Calculated properties

r2SCAN+rVV10 gives a polar o-phase (Pca21) ZrO₂ (100) film with 6 layers of metal ions and vacuum on both sides (polar axis c, 1×2 cell, bare, doped with 1 Ge for Zr per 51 Å² cell, dopants in the second cation layer) (remark: not checked against measurements; includes the doped film's leaving its phase) a mean Ge ECoN of 4.0, an average bond length d_avg at the Ge site of 1.788 Å, a mean Bader charge qB of germanium of 2.45 e and a mean bond-vector change far from the dopant atoms of 0.30 Å.